Calculated properties

When the initial uptake of tricarbonyl(trimethylenemethane)ruthenium after the inhibitor methanethiol (100 Pa; a full layer wherever it stays) on bare (100)-oriented TiN relative to amorphous Si3N4 with surface group densities of 4.3 nm⁻² for NH2 and 4.3 nm⁻² for NH (precursor pressure of 10 Pa) is calculated with transition-state theory on optB88-vdW//r2SCAN+rVV10 (no better than guessing on published processes) (remark: r2SCAN+rVV10 missed its lab check on sticking probabilities; first steps on ideal surfaces, not a film's selectivity; one patch of a glass that a learned potential made; the limits are for a further step that takes 1 s or no time; the slab has a lower form; this approach missed its lab check on selectivity; uptake on TiN(100) is rough), the lower limit of log10(uptake rate on TiN(100) / uptake rate on Si3N4) at 150 °C is -14.9, the lower limit of log10(uptake rate on TiN(100) / uptake rate on Si3N4) at 250 °C is -12.4, the lower limit of log10(uptake rate on TiN(100) / uptake rate on Si3N4) at 350 °C is -10.7, the upper bound of the log10 uptake-rate ratio of TiN(100) to Si3N4 at 150 °C is -7.1, the upper bound of the log10 uptake-rate ratio of TiN(100) to Si3N4 at 250 °C is -4.7 and the upper bound of the log10 uptake-rate ratio of TiN(100) to Si3N4 at 350 °C is -4.3.